DFT results

formula & space group & case & method & remark & result & lab value \\
\hline
NiCu5 & - & (010) film, about 11 Å thick & DFT-PBEsol & - & work function φ 4.72 eV & - \\
ordered Sc₀.₅In₀.₂₅Al₀.₂₅N & P3m1, No. 156 & neutral N vacancy (V_N) (next to 1 Al and 3 Sc), 32-atom cell & DFT-PBEsol & - & mean outward displacement of first-shell atoms from the defect site -0.029 Å; maximum atomic displacement in the host lattice 0.059 Å & - \\
Co3O4 & Fd-3m & neutral Co vacancy (4-fold site), 28-atom cell & vdW-DF & not the ground state & computed occupied-unoccupied gap 0.000 eV & - \\
wurtzite zinc selenide & - & Zn-site Sb (Sb_Zn), 1 in 18 & DFT-r2SCAN & - & cell spin magnetic moment 0.926 Bohr magnetons; largest on-site spin moment 0.229 Bohr magnetons & - \\
Ta₂NbC₃(001) & I4/mmm, No. 139 & 6.7 Å film & DFT-PBE & - & work function φ 3.55 eV & - \\
NbMoN₂ & P6̄m2, No. 187 & neutral Mo on the Nb site (Mo_Nb), 36-atom cell, from the pure elements & r2SCAN+rVV10 & - & formation energy E_f 1.61 eV & - \\
Rb2KAsCl3F3 & Fmm2 & - & DFT-PBEsol & - & ΔEf -2.01 eV atom⁻¹ & - \\
ordered GaSe₀.₇₅S₀.₂₅ & P3m1, No. 156 & Se-site Sb (Sb_Se) (site 2 of 3), 1 in 12 & PBE+D3(BJ) & - & substitution energy 2.14 eV & - \\
zinc-blende GaAs & F-43m & (110) surface, 10.2 Å film & DFT (LDA) & doubtful: it includes the strain energy of another functional's geometry & surface energy γ 0.79 J m-2 & surface energy = 0.73 J/m² (single crystal, (110) face, indentation bend fracture) \\
famatinite-type Cu₃SbSe₄ & - & - & DFT-PBE & - & near-Fermi-level density of states (DOS, window half-width ≈ 0.4 eV) 0.474 states/eV per atom & - \\
half-Heusler yttrium platinum bismuthide & - & Bi-site Si (Si_Bi), 1 in 8 & DFT-r2SCAN & - & computed occupied-unoccupied gap 0.000 eV & - \\
WMo6 & R-3 & - & SevenNet-0 (machine-learned potential) & without LO-TO splitting & highest optical phonon frequency at Γ 165 1/cm & - \\